We ran DFT-r2SCAN on Ta on Hf's site in monoclinic HfO2 in P21/c (net spin 0 μB at charge +1 and 1 μB at charge 0) (remark: from an extrapolated curve; such values missed their lab check) and found that its Franck–Condon shift dFC in charge state 0, from the geometry of charge state +1 is 0.72 eV and its S (q = 0, from the q = +1 geometry) is 13.